Within MACE-MPA-0 (machine-learned potential), La2Cu2Ga in #71 (remark: doubtful: it relaxed to a cell whose proportions differ from the given one's by over 8%) is found to have a lowest zone-center optical phonon frequency (negative if imaginary) of 69.18 cm^-1. A neutral vacant Pd site in Co2Pd in #189 (36-atom host supercell) was studied in optPBE-vdW (remark: doubtful), where its net spin magnetisation per cell equals 46.54 Bohr magnetons. In2AlSb3 in #44 was studied in HSE06@PBE, where its theoretical electronic band gap equals 0.78 eV. Within v2-sregTM, a Cd substitutional on Al in TiFe2Al in #123 (12.5% Cd substitution) is found to have an electronic DOS in a window of about ±0.4 eV centered on the Fermi energy of 0.758 states/eV per atom, a net spin magnetisation per cell of 7.531 Bohr magnetons and a largest atomic spin magnetic moment of 0.819 Bohr magnetons. A C substitutional on N (next to 6 Nb) in Nb3MoN4 in #187 (1 of 16 replaced) was studied in AM05, where its electronic DOS in a window of about ±0.4 eV centered on the Fermi energy equals 0.343 states/eV per atom. Within DFT-PBEsol, Ca3SeC3 in #187 is found to have a lowest zone-center optical phonon frequency (negative if imaginary) of 77.48 cm^-1. Within DFT-HSE06, the ordered Ba0.2Sr0.8O (010) surface in #12 (d_slab = 3.7 Å) is found to have a theoretical electronic band gap of 2.94 eV. Within DFT-PBEsol, Ba2Sr7 in #164 is found to have a C33 of 30.08 GPa, a C44 of 5.94 GPa, a ν_VRH of 0.263, a longitudinal wave speed cL in a polycrystal of 2.577 km s⁻¹, a transverse acoustic velocity vT in polycrystalline form of 1.461 km s⁻¹ and a Debye temperature ΘD from the average sound velocity of 129.0 K.